DFT results

Formula, Space group, System, Theory, Remark, Result
Sc6SeS5, P-3m1, -, r²SCAN, -, magnetic moment 0.0 μB/atom
AlC₂P, I4̄2d, -, r²SCAN, -, magnetic moment 0.0 μB/atom
HSeY, P6̄m2, -, r²SCAN, -, volume 17 Å³/atom
Ti2AlC MAX phase, P63/mmc, -, r²SCAN, -, "phonon-limited resistivity at 300 K along the best direction in r2SCAN, with any correction for spin-orbit coupling 8.45 μΩ cm"
BaScSi, P4/nmm, "wavelength: 633, thickness: 10", r2SCAN+rVV10, -, yellowness b* 1; chroma C* 2; share of sunlight that a flat surface absorbs 59 %; transmittance of daylight through a film 10 nm thick 30 %; width of the hyperbolic range of photon energy 0.00 eV; contrast of the reflectance between polarisations at 633 nm 4 points
NbReSi, P6̄2m, -, GGA-PBEsol, -, magnetic moment 0.0 μB/atom
AsCa₃LiMg₃Na₂Sb₂Te₃, P31m, -, "r2SCAN with the gap of HSE06, with independent particles", -, highest principal refractive index at 532 nm 3.20
Ho₆O₁₂Re, R3̄, -, r²SCAN, 4f moments left out; the magnetic order is undecided, magnetic moment 0.1 μB/atom
Li₂NiSi, F4̄3m, -, anisotropic Eliashberg theory in r2SCAN, -, superconducting temperature by anisotropic Eliashberg theory in r2SCAN 0.2 K
Br₄H₄IIn₄N, Cm, -, a fit to the RPA's screening (on r2SCAN's bands), -, inverse range of the screening 1.13 Å⁻¹
As₂CuGaGeP₂Si, P1, -, HSE, -, calculated band gap 1.1 eV
AgAuSe, Cmme, -, r2SCAN+D4, -, volume 22 Å³/atom
C₃TiV₂, P3̄m1, -, PBEsol with the coupling to phonons, -, Sommerfeld coefficient γ 10.48 mJ/(mol K²)
NaLiC12, Immm, spin-orbit: if heavy, r2SCAN with the coupling to phonons, -, "Sommerfeld coefficient γ in r2SCAN, with any correction for spin-orbit coupling 8.31 mJ/(mol K²)"
defect chalcopyrite Ga₂Te₄Zn, -, -, DD-r2SCANH with spin-orbit coupling, -, excess of the least direct gap over the band gap by DD-r2SCANH 0.21 eV
CaPb4Te5, I4/m, -, DD-RSH-CAM with spin-orbit coupling, -, calculated band gap 0.8 eV